Computed values

1. rock-salt AlAs, (001) slab, 13.1 Å film: SCAN (remark: doubtful) DOS within ~0.2 eV of EF 0.365 states/eV per atom
2. Pt2Cu3 (space group R-3m): PBEsol DOS within ~0.2 eV of EF 0.457 states/eV per atom
3. tetragonal C2Y, (100) slab, 9.1 Å film: PBEsol (remark: doubtful) DOS within ~0.2 eV of EF 0.324 states/eV per atom
4. Ba2BiSb2 (space group Immm), (001) slab, 5.0 Å film: PBEsol DOS within ~0.2 eV of EF 0.731 states/eV per atom
5. B1 HfN, (110) slab, 19.3 Å film: PBE DOS within ~0.2 eV of EF 0.394 states/eV per atom
6. BMn, (001) slab, about 8 Å thick, with Co for the outermost Mn: revPBE DOS within ~0.2 eV of EF 0.608 states/eV per atom, near-EF spin polarization 13.70 %, highest spin magnetic moment among all atomic sites 2.047 μB
7. BCLa (space group I4mm), (100) slab, 6.0 Å film: LDA+SOC DOS within ~0.2 eV of EF 0.576 states/eV per atom
8. AsFe2I (space group P4mm), two-dimensional structure, 1 layer: PBE+rVV10L DOS within ~0.2 eV of EF 0.626 states/eV per atom, near-EF spin polarization 7.36 %, highest spin magnetic moment among all atomic sites 2.446 μB
9. AlCuTi2 (space group Pmmm), (110) slab, 9.3 Å film: PBEsol DOS within ~0.2 eV of EF 1.184 states/eV per atom
10. N4NbTiZr2 (space group C2/m), (010) slab, 6.3 Å film: PBEsol DOS within ~0.2 eV of EF 0.493 states/eV per atom
11. HfSi4Ti (space group Amm2), (010) slab, 5.4 Å film: r2SCAN DOS within ~0.2 eV of EF 0.780 states/eV per atom
12. B2 AlRu (space group Pm-3m): PBE DOS within ~0.2 eV of EF 0.811 states/eV per atom, ⟨vF⟩ 5.463 10⁵ m/s
13. SeSnTe (space group P3m1): PBEsol DOS within ~0.2 eV of EF 0.507 states/eV per atom, ⟨vF⟩ 7.163 10⁵ m/s
14. CoFeNi (space group Imm2), (010) slab, 7.0 Å film: PBE DOS within ~0.2 eV of EF 1.176 states/eV per atom, near-EF spin polarization -71.13 %, highest spin magnetic moment among all atomic sites 2.832 μB
15. Fe3NiSi2 (space group Amm2): r2SCAN DOS within ~0.2 eV of EF 0.426 states/eV per atom, near-EF spin polarization -19.60 %, highest spin magnetic moment among all atomic sites 2.239 μB
16. CSeY2 (space group R-3m): PBEsol (remark: doubtful) DOS within ~0.2 eV of EF 0.073 states/eV per atom